First-principles data

| Compound | Symmetry | System | Functional | Remark | ²⁹Si Fermi contact term [MHz] | ²⁹Si dipolar hyperfine coupling T (A∥ = a_iso + 2T) [MHz] |
|---|---|---|---|---|---|---|
| diamond cubic silicon | Fd3̄m | pair made of Sb at a substitutional site and a monovacancy, charge 0, spin 1/2, about Cs symmetry, nucleus: Si with 4 Si at 2.35 to 2.36 Å, 3.83 Å from the atom with the most spin, mean of 2 alike | HSE06 | the ground state is unsure; the isotropic part lacks core polarization | -26.1 | -4.61 |
| beta-silicon nitride | P6₃/m | Fe-for-Si substitution, charge +1, spin 5/2, about Cs symmetry, nucleus: Si with 4 N at 1.72 to 1.74 Å, 3.03 Å from the atom with the most spin, mean of 4 alike | r²SCAN on HSE06 geometries | a state with opposed spins is lower; not HSE06's ground state; the isotropic part lacks core polarization | -3.40 | -0.60 |